DFT results

At the PBEsol on HSE06 geometries level, the complex formed by Si-site Mg and Si-site Ti in 4H-SiC (4H polytype, charge -1, spin 1/2, on the quasi-cubic site of Si and the quasi-cubic site of Si, about C1 symmetry, nucleus: C with 3 Si at 1.85 to 1.87 Å and 1 Mg at 2.18 Å, with the most spin) shows an isotropic ¹³C hyperfine coupling a of 27.3 MHz, an axial ¹³C hyperfine coupling b (A∥ = a + 2b) of 36.0 MHz and a net spin on the atom (in its Voronoi cell) of 0.385 electrons.

According to r2SCAN on HSE06 geometries, the complex formed by Be at a substitutional site and Mg at a substitutional site in diamond (C) (charge 0, spin 1, about C3v symmetry, nucleus: C with 3 C at 1.49 to 1.51 Å and 1 Mg at 2.00 Å, with the most spin, mean of 3 alike) (remark: in a test radical the isotropic part was over 25% off the all-electron value) has an isotropic ¹³C hyperfine coupling a of 62.1 MHz and an axial ¹³C hyperfine coupling b (A∥ = a + 2b) of 25.3 MHz.